We ran GGA-PBEsol on Cu replacing Pt in cubic Laves phase Pt2Yb (substitution level 1/16) and found that its N(E) within ~0.4 eV of E_F is 4.556 states/eV per atom.